Computed values

Crystal, System, Method, Remark, Result
"hydroxylated m-HfO2(-111) with 2.3 terminal OH, 2.3 bridging OH and 2.3 H2O per nm²", "Zr atom (in C9H17N2Zr; bonded to 2 N and 5 C, and to 2 O of the surface) of the adsorbed product of the step O-H* + ZrCp(NMe2)3 → O-Zr(C5H5)(NMe2)2* + HNMe2, coverage 0.76 per nm²", PBEsol ΔSCF on r2SCAN+rVV10 geometries, not checked against measurements; the product may have lower forms; less sure for a transition metal in a compound, zirconium 3d5/2 core-level binding-energy shift relative to gas-phase CpZr(NMe2)3 Zr bonded to 3 N and 5 C -0.04 eV
hydroxylated monoclinic ZrO2(-111) surface (4.5 bridging OH/nm²), "surface Zr atom (bonded to 7 O, and to F of the adsorbate; 1.2 Å below the adsorbate-free surface's top heavy atom) beside intact adsorbed hexafluorobutadiene, coverage 0.75 per nm²", r2SCAN ΔSCF on r2SCAN+rVV10 geometries, "its lab check passed, but had no case like this; less sure for a transition metal in a compound", Zr 3d5/2 relative binding energy (substrate line set to zero) 0.59 eV; initial-state Zr 3d5/2 chemical shift referenced to the substrate signal 0.47 eV; ΔBE_final(Zr 3d5/2) vs. substrate peak 0.12 eV